[r²SCAN+rVV10] Ge(100)-(2×1):H with one H per dimer atom, etch step (*Ge)2(*GeH)GeH + NH3(g) → (*Ge)(*GeH)GeH(NH2) + *GeH (NH3 breaking the Ge-Ge back bond), 1.28 nm² slab model: Ge-N distance at the transition state (a bond that the reaction forms) = 1.91 Å, Ge-H distance at the transition state (a bond that the reaction forms) = 1.70 Å, scissile N–H bond length in the transition structure = 1.45 Å, scissile Ge–Ge bond length in the transition-state geometry = 3.61 Å, lower limit for the imaginary reaction-coordinate frequency of the activated complex = 789 1/cm